According to r2SCAN, an O atom (bonded to 2 In and 1 Ga; 3.96 Å from the defect) at an O vacancy with one H 2.2 Å away (charge -1; as H on metal; the missing O was bonded to 2 Ga and 1 Zn; the metals nearest to the vacant site are Ga at 1.6 Å, Ga at 1.6 Å, Zn at 2.1 Å, Ga at 3.2 Å and Zn at 3.4 Å) in amorphous phase of InGaZnO4 (3 K/ps quench) (remark: not checked against measurements; a learned potential made the glass; metals trap two of the electrons, and in HSE06 such forms are almost never as stable as charge +1; without the cell's charged background, about 0.2 eV higher per unit of positive charge; with the core hole its sign may differ) has an initial-state O 1s binding-energy shift (relative to its element's mean in the defect-free film) of -0.82 eV and an initial-state O 1s binding-energy shift (relative to the same atom without the defect) of -0.17 eV.

At the harmonic transition-state theory on rev-vdW-DF2 level, Si2H6* ⟶ SiH3SiH2* + H* on a 3.4 nm⁻² EtCp-precovered, Si-terminated CoSi2(111) surface (1.49 nm² cell) (remark: this method missed its lab check on clean surfaces' barriers; the layer has a lower arrangement that the search missed; the barrier may be too high, as the path starts above the reactants' lowest state; a lower path may have been missed) shows a log10 of the forward rate constant in s⁻¹ (200 °C) of -11.3, a log10 of the forward rate constant in s⁻¹ (300 °C) of -7.4, a log10 of the forward rate constant in s⁻¹ (400 °C) of -4.6 and a log10 of the reaction probability per collision from the gas (300 °C, if the layer doesn't block it) of -19.6.

According to r2SCAN with a full core hole, an O atom (of a hydroxyl; neighbours Zn at 2.03 Å (which has 4 O), In at 2.24 Å (6 O), In at 2.26 Å (5 O); H at 1.011 Å; 1.01 Å from the defect) at interstitial H (charge +1; as a hydroxyl; nearest metals Zn at 2.3 Å, Zn at 2.4 Å, In at 2.5 Å, In at 2.7 Å and Zn at 2.9 Å) in a-InZnO (In:Zn = 1:5) (remark: such values missed their lab check; a learned potential made the glass) has a shift of the onset of the O K-edge absorption (relative to the same atom without the defect) of 1.55 eV and a shift of the centroid of the O K-edge absorption (relative to the same atom without the defect) of 1.35 eV.

According to HSE06-D3(BJ)//r2SCAN+rVV10, the reaction O-H* + Cu(hfac)2 → O-Cu(hfac)* + Hhfac (first ligand exchange) on hydroxylated (101) surface of α-cristobalite SiO2, 4.9 OH nm⁻², all single silanols (1.63 nm² cell) (remark: r2SCAN+rVV10 missed its lab check on barriers; the saddle may be that of another motion) has an overall barrier (largest rise from any state to a later one, desorption included) of 1.51 eV.

According to PBEsol on HSE06 geometries, the (Sr_Hf + Mg_Hf) complex in HfZrO4 [Pc, monoclinic] (polar orthorhombic phase, Hf and Zr in alternate (001) planes, charge -1, spin 1/2, about C1 symmetry, nucleus: Mg with 7 O at 1.92 to 2.31 Å, part of the defect, 2.13 Å from the atom with the most spin) (remark: this charge is never the stable one; the isotropic part lacks core polarization) has an isotropic ²⁵Mg hyperfine coupling a of 1.80 MHz and an axial ²⁵Mg hyperfine coupling b (A∥ = a + 2b) of -0.22 MHz.

According to r2SCAN+rVV10, Sr and Sn co-doped wurtzite AlN (25% and 25% of cation sites, respectively) (stress-free, one quasi-random Al24Sr12Sn12N48 cell) (remark: the gap is narrow, which makes responses unsure) has a static permittivity perpendicular to c (at fixed strain) of 11.67 and a static permittivity along c (at fixed strain) of 13.61.

According to r2SCAN+rVV10 with HSE06 band edges, an O_Te center in α-GeTe (remark: spin-orbit coupling matters here, and is left out; a charge may not be stable; this method missed its lab check) has a transition level above valence band (-3/-4) of 0.63 eV and a transition level below conduction band (-3/-4) of 0.09 eV.

At the r2SCAN+rVV10 level, a neutral In atom on Si's site in clean Si(001)-2×1, with its top layer of P (2.36 nm² cell) (remark: its k-points omit Γ, so the gap may be too wide) shows a calculated gap of the thin slab with its surface states (with In in the sixth atomic layer) of 0.11 eV and a calculated gap of the thin slab with its surface states (with In in the ninth atomic layer) of 0.11 eV.

At the r2SCAN + harmonic transition-state theory level, carbon diffusing interstitially in MoP [P-6m2, hexagonal] (in the fastest direction, within the (001) plane, under 1 bar each of CH4 and H2, as if the solution stayed dilute and no compound formed) (remark: not checked against measurements) shows a log10 of the permeability in atoms/(m s) (100 °C) of -52.9, a log10 of the permeability in atoms/(m s) (400 °C) of -17.0 and a log10 of the permeability in atoms/(m s) (800 °C) of -0.2.

At the r2SCAN level, interstitial hydrogen in amorphous indium gallium zinc oxide (In:Ga:Zn = 2:1:3) (162-atom sample no. 1, Fermi level at the conduction band minimum, against ½H2) (remark: a learned potential made the glass; the activation energy is too high, to judge by measurements) shows a lowest formation energy plus long-range migration barrier (charge +1) of -0.19 eV.

According to r2SCAN+rVV10 on rescaled rev-vdW-DF2 geometries, outward migration of F at the γ-TiAl(110) surface with Al termination (indices of the four-atom cell, the most weakly bound atom of an adsorbed layer of 4.4 F atoms/nm² (3 per cell), with the others left on the surface, from its most stable site up to 2.15 Å deep to that on the surface) (remark: not checked against measurements; the slab may have a lower magnetic state; the saddle leads to a state with another adatom moved; not the effective barrier, as the route passes a lower minimum that would trap the atom) has an energy of the saddle point relative to the starting site (without zero-point energy) of 0.11 eV.

According to RPBE on rescaled rev-vdW-DF2 geometries, subsurface interstitial H under the Mo(111) surface (the most weakly bound atom of an adsorbed layer of 9.7 H atoms/nm² (5 per cell), with the others left on the surface, most stable site 2.15 to 4.3 Å deep) (remark: the same calculation in rev-vdW-DF2 missed its lab check on pure metals) has an energy relative to H on the surface of 0.92 eV.